At the harmonic transition-state theory on optB88-vdW//rev-vdW-DF2 level, the reaction CuCl* → Cu* + Cl* on Al-terminated θ-CuAl2(001) precovered with 6.8 CH3 per nm² (cell cross-section 1.46 nm^2) (remark: the same calculation in rev-vdW-DF2 missed its lab check on clean surfaces' barriers; the surface itself rearranges; the layer rearranges into a higher form than its reference, and a lower one may exist; an adsorbed state may be short-lived; the saddle has no imaginary mode on a rigid slab) shows a log10 of the forward rate constant in s⁻¹ (200 °C) of 6.5, a log10 of the forward rate constant in s⁻¹ (300 °C) of 7.4 and a log10 of the forward rate constant in s⁻¹ (400 °C) of 8.1.
According to harmonic transition-state theory on rev-vdW-DF2, the reaction MoH2Cp2* → MoH2(Cp)* + (Cp)* on Mo(321) (remark: this method missed its lab check on barriers; the saddle has no imaginary mode on a rigid slab; it probably has a faster way to split) has a log10 of the forward rate constant in s⁻¹ (200 °C) of 12.4, a log10 of the forward rate constant in s⁻¹ (300 °C) of 12.5, a log10 of the forward rate constant in s⁻¹ (400 °C) of 12.5, a log10 of the backward rate constant in s⁻¹ (300 °C, per site at unit coverages) of -2.1 and a log10 of the reaction probability per collision from the gas (300 °C) of 0.0.
According to harmonic transition-state theory on rev-vdW-DF2, the decomposition of surface-bound CH2CHCHC to surface-bound CHCHCHC and hydrogen adatom on Rh(111) (remark: this method missed its lab check on barriers) has a log10 of the forward rate constant in s⁻¹ (200 °C) of 7.8, a log10 of the forward rate constant in s⁻¹ (300 °C) of 8.7, a log10 of the forward rate constant in s⁻¹ (400 °C) of 9.3 and a log10 of the backward rate constant in s⁻¹ (300 °C, per site at unit coverages) of 7.2.
According to harmonic transition-state theory on r²SCAN+rVV10//rev-vdW-DF2, the step in which adsorbed CH3NC and adsorbed O react to give adsorbed CH2NC and adsorbed OH on Ru(0001) (remark: the same calculation in rev-vdW-DF2 missed its lab check on barriers) has a log10 of the forward rate constant in s⁻¹ (200 °C, per site at unit coverages) of -1.4, a log10 of the forward rate constant in s⁻¹ (300 °C, per site at unit coverages) of 1.0, a log10 of the forward rate constant in s⁻¹ (400 °C, per site at unit coverages) of 2.6 and a log10 of the backward rate constant in s⁻¹ (300 °C, per site at unit coverages) of 7.6.
According to harmonic transition-state theory on RPBE//rev-vdW-DF2, *SiH3Cl → *SiH3 + *Cl on CoSi2(111) (Si-terminated) (remark: the reactant is unbound in this method, so this means little) has a log10 of the forward rate constant in s⁻¹ (200 °C) of 1.5, a log10 of the forward rate constant in s⁻¹ (300 °C) of 3.3 and a log10 of the forward rate constant in s⁻¹ (400 °C) of 4.6.
At the harmonic transition-state theory on rev-vdW-DF2 level, the surface reaction SiHI2_ads → SiHI_ads + I_ads on tetragonal MoSi2(110) terminated by both Mo and Si atoms (remark: this method missed its lab check on barriers) shows a log10 of the forward rate constant in s⁻¹ (200 °C) of 10.5, a log10 of the forward rate constant in s⁻¹ (300 °C) of 11.0, a log10 of the forward rate constant in s⁻¹ (400 °C) of 11.2 and a log10 of the backward rate constant in s⁻¹ (300 °C, per site at unit coverages) of 11.8.
According to harmonic transition-state theory on optB88-vdW//rev-vdW-DF2, the reaction Ir(Cp)* + H* → Ir* + CpH* on Ir(211) (remark: the same calculation in rev-vdW-DF2 missed its lab check on barriers; the saddle is mainly another motion than the bond's breaking) has a log10 of the forward rate constant in s⁻¹ (200 °C, per site at unit coverages) of -4.4, a log10 of the forward rate constant in s⁻¹ (300 °C, per site at unit coverages) of -1.5, a log10 of the forward rate constant in s⁻¹ (400 °C, per site at unit coverages) of 0.6 and a log10 of the backward rate constant in s⁻¹ (300 °C, per site at unit coverages) of 1.7.
At the harmonic transition-state theory on rev-vdW-DF2 level, the reaction Ta(NH)F4* → TaF4* + NH* on N-terminated ε-TaN(10-11) (remark: this method missed its lab check on barriers) shows a log10 of the forward rate constant in s⁻¹ (200 °C) of 8.4, a log10 of the forward rate constant in s⁻¹ (300 °C) of 9.3, a log10 of the forward rate constant in s⁻¹ (400 °C) of 9.9 and a log10 of the backward rate constant in s⁻¹ (300 °C, per site at unit coverages) of 5.1.
At the harmonic transition-state theory on optB88-vdW//rev-vdW-DF2 level, the step in which adsorbed CH3CH2OH and adsorbed I react to give adsorbed CH3CH2O and adsorbed HI on Cu(111) (remark: the same calculation in rev-vdW-DF2 missed its lab check on barriers; only an estimate, as no saddle converged) shows a log10 of the forward rate constant in s⁻¹ (200 °C, per site at unit coverages) of -2.5, a log10 of the forward rate constant in s⁻¹ (300 °C, per site at unit coverages) of 0.1, a log10 of the forward rate constant in s⁻¹ (400 °C, per site at unit coverages) of 2.0 and a log10 of the backward rate constant in s⁻¹ (300 °C, per site at unit coverages) of 11.6.
According to harmonic transition-state theory on rev-vdW-DF2, Co(CO)4* → Co(CO)3* + CO* on Co(0001) (remark: this method missed its lab check on barriers; a ligand is bound by another atom than usual; it probably has a faster way to split; further bonds break past the saddle) has a log10 of the forward rate constant in s⁻¹ (200 °C) of 10.7, a log10 of the forward rate constant in s⁻¹ (300 °C) of 11.2, a log10 of the forward rate constant in s⁻¹ (400 °C) of 11.5 and a log10 of the backward rate constant in s⁻¹ (300 °C, per site at unit coverages) of 9.1.
According to harmonic transition-state theory on optB88-vdW//rev-vdW-DF2, the reaction TiCpCl3* + H* → TiCl3* + CpH* on Al-terminated γ-TiAl(110) (remark: the same calculation in rev-vdW-DF2 missed its lab check on barriers; the path may rise further; only an estimate, as no saddle converged) has a log10 of the forward rate constant in s⁻¹ (200 °C, per site at unit coverages) of 2.5, a log10 of the forward rate constant in s⁻¹ (300 °C, per site at unit coverages) of 4.1, a log10 of the forward rate constant in s⁻¹ (400 °C, per site at unit coverages) of 5.3 and a log10 of the backward rate constant in s⁻¹ (300 °C, per site at unit coverages) of 8.0.
At the harmonic transition-state theory on optB88-vdW//rev-vdW-DF2 level, the formation of CH2CH* and H* from CH3CH* on the Mo/N-terminated β-Mo2N(001) slab (remark: the same calculation in rev-vdW-DF2 missed its lab check on barriers) shows a log10 of the forward rate constant in s⁻¹ (200 °C) of 9.1, a log10 of the forward rate constant in s⁻¹ (300 °C) of 9.8, a log10 of the forward rate constant in s⁻¹ (400 °C) of 10.2 and a log10 of the backward rate constant in s⁻¹ (300 °C, per site at unit coverages) of 6.5.
At the harmonic transition-state theory on optB88-vdW//rev-vdW-DF2 level, dissociation of adsorbed C2H2 into adsorbed CHC and an adsorbed H atom on Si-terminated IrSi(011) (axes b < a < c) (remark: the same calculation in rev-vdW-DF2 missed its lab check on barriers) shows a log10 of the forward rate constant in s⁻¹ (200 °C) of 1.4, a log10 of the forward rate constant in s⁻¹ (300 °C) of 3.6, a log10 of the forward rate constant in s⁻¹ (400 °C) of 5.1, a log10 of the backward rate constant in s⁻¹ (300 °C, per site at unit coverages) of 8.6 and a log10 of the reaction probability per collision from the gas (300 °C) of 0.0.
At the harmonic transition-state theory on r²SCAN+rVV10//rev-vdW-DF2 level, the reaction NH* + O* → OH* + N* on Ni/Si-terminated NiSi(010) (axes b < a < c) (remark: the same calculation in rev-vdW-DF2 missed its lab check on barriers) shows a log10 of the forward rate constant in s⁻¹ (200 °C, per site at unit coverages) of -3.8, a log10 of the forward rate constant in s⁻¹ (300 °C, per site at unit coverages) of -0.9, a log10 of the forward rate constant in s⁻¹ (400 °C, per site at unit coverages) of 1.2 and a log10 of the backward rate constant in s⁻¹ (300 °C, per site at unit coverages) of 3.9.
According to harmonic transition-state theory on optB88-vdW//rev-vdW-DF2, the elementary step CH2OH* → CH2* + OH* on TiN(100) with mixed N/Ti termination (remark: the same calculation in rev-vdW-DF2 missed its lab check on barriers) has a log10 of the forward rate constant in s⁻¹ (200 °C) of 6.8, a log10 of the forward rate constant in s⁻¹ (300 °C) of 8.0, a log10 of the forward rate constant in s⁻¹ (400 °C) of 8.8 and a log10 of the backward rate constant in s⁻¹ (300 °C, per site at unit coverages) of 4.7.
According to harmonic transition-state theory on optB88-vdW//rev-vdW-DF2, the reaction NiCp2* + O* → Ni(cyclo[CCHCHCHCH])(Cp)* + OH* on Ni(111) (remark: the same calculation in rev-vdW-DF2 missed its lab check on barriers) has a log10 of the forward rate constant in s⁻¹ (200 °C, per site at unit coverages) of 1.9, a log10 of the forward rate constant in s⁻¹ (300 °C, per site at unit coverages) of 3.7, a log10 of the forward rate constant in s⁻¹ (400 °C, per site at unit coverages) of 5.1 and a log10 of the backward rate constant in s⁻¹ (300 °C, per site at unit coverages) of -9.7.
According to harmonic transition-state theory on rev-vdW-DF2, the reaction Co(iPr-amd)2* → Co(CH3CH(CH2)NC(CH3)NCH(CH3)CH3)(iPr-amd)* + H* on Co/Si-terminated CoSi(100) (iPr-amd: N,N'-diisopropylacetamidinate) (remark: this method missed its lab check on barriers; close to its periodic image, so may depend on the cell's size; the barrier may be too low, as DFT didn't follow the whole path) has a log10 of the forward rate constant in s⁻¹ (200 °C) of 7.7, a log10 of the forward rate constant in s⁻¹ (300 °C) of 8.5 and a log10 of the forward rate constant in s⁻¹ (400 °C) of 9.0.
According to harmonic transition-state theory on optB88-vdW//rev-vdW-DF2, C6* (chain) → 2 CCC* on Si-terminated NbSi2(10-12) (chain-C6: a chain of bare carbon atoms) (remark: the same calculation in rev-vdW-DF2 missed its lab check on barriers; the surface itself rearranges) has a log10 of the forward rate constant in s⁻¹ (200 °C) of -2.5, a log10 of the forward rate constant in s⁻¹ (300 °C) of 0.5, a log10 of the forward rate constant in s⁻¹ (400 °C) of 2.6 and a log10 of the backward rate constant in s⁻¹ (300 °C, per site at unit coverages) of -5.2.
At the harmonic transition-state theory on rev-vdW-DF2 level, the reaction Al(N(CH3)2)3* + RuF5* → Al(N(CH3)2)3F* + RuF4* on Al-terminated RuAl(100) (remark: this method missed its lab check on barriers; the saddle has no imaginary mode on a rigid slab; further bonds break past the saddle) shows a log10 of the forward rate constant in s⁻¹ (200 °C, per site at unit coverages) of 11.0, a log10 of the forward rate constant in s⁻¹ (300 °C, per site at unit coverages) of 11.3, a log10 of the forward rate constant in s⁻¹ (400 °C, per site at unit coverages) of 11.5 and a log10 of the backward rate constant in s⁻¹ (300 °C, per site at unit coverages) of -5.6.
At the harmonic transition-state theory on RPBE//rev-vdW-DF2 level, the reaction AlH3I* → AlH3* + I* on Al-terminated Al3Ta(110) shows a log10 of the forward rate constant in s⁻¹ (200 °C) of 11.6, a log10 of the forward rate constant in s⁻¹ (300 °C) of 11.9, a log10 of the forward rate constant in s⁻¹ (400 °C) of 12.0 and a log10 of the backward rate constant in s⁻¹ (300 °C, per site at unit coverages) of 10.3.
At the harmonic transition-state theory on RPBE//rev-vdW-DF2 level, the reaction H2* → 2 H* on Si-terminated Mo3Si(110) shows a log10 of the forward rate constant in s⁻¹ (200 °C) of 9.7, a log10 of the forward rate constant in s⁻¹ (300 °C) of 10.2, a log10 of the forward rate constant in s⁻¹ (400 °C) of 10.6, a log10 of the backward rate constant in s⁻¹ (300 °C, per site at unit coverages) of 13.1 and a log10 of the reaction probability per collision from the gas (300 °C) of -3.9.
At the harmonic transition-state theory on r²SCAN+rVV10//rev-vdW-DF2 level, the reaction SiCH3* → CH3* + Si* on Si-terminated ZrSi2(021) (axes c < a < b) (remark: the same calculation in rev-vdW-DF2 missed its lab check on barriers) shows a log10 of the forward rate constant in s⁻¹ (200 °C) of -7.1, a log10 of the forward rate constant in s⁻¹ (300 °C) of -3.7, a log10 of the forward rate constant in s⁻¹ (400 °C) of -1.3 and a log10 of the backward rate constant in s⁻¹ (300 °C, per site at unit coverages) of -5.5.
According to harmonic transition-state theory on r²SCAN+rVV10//rev-vdW-DF2, the reaction CHCHCHCHC* → CHCHCHC* + CH* on Si-terminated TiSi(210) (axes b < c < a) (remark: the same calculation in rev-vdW-DF2 missed its lab check on barriers; the barrier may be too low, as DFT didn't follow the whole path) has a log10 of the forward rate constant in s⁻¹ (200 °C) of 0.8, a log10 of the forward rate constant in s⁻¹ (300 °C) of 2.9, a log10 of the forward rate constant in s⁻¹ (400 °C) of 4.5 and a log10 of the backward rate constant in s⁻¹ (300 °C, per site at unit coverages) of 1.7.
At the harmonic transition-state theory on optB88-vdW//rev-vdW-DF2 level, Al(CH3CH(CH3)O)(C2H5)* → Al(C2H5)* + CH3CH(CH3)O* on the Al-terminated Al3Ti(110) surface (remark: the same calculation in rev-vdW-DF2 missed its lab check on barriers; the saddle has no imaginary mode on a rigid slab) shows a log10 of the forward rate constant in s⁻¹ (200 °C) of 6.9, a log10 of the forward rate constant in s⁻¹ (300 °C) of 7.9, a log10 of the forward rate constant in s⁻¹ (400 °C) of 8.6 and a log10 of the backward rate constant in s⁻¹ (300 °C, per site at unit coverages) of 10.8.
At the harmonic transition-state theory on rev-vdW-DF2 level, the cyclo[C(CHCH3)CCCHCH](a) → cyclo[C(CHCH2)CCCHCH](a) + H(a) step on a NiSi2(111) slab with Si termination (remark: this method missed its lab check on barriers) shows a log10 of the forward rate constant in s⁻¹ (200 °C) of 3.2, a log10 of the forward rate constant in s⁻¹ (300 °C) of 5.1, a log10 of the forward rate constant in s⁻¹ (400 °C) of 6.4 and a log10 of the backward rate constant in s⁻¹ (300 °C, per site at unit coverages) of 6.9.